DFT results

Task: estimate the DFT-r2SCAN result for GaIn2K3O6 (#12).
Answer: average nearest-neighbor distance at the 2-coordinate K site 2.654 Å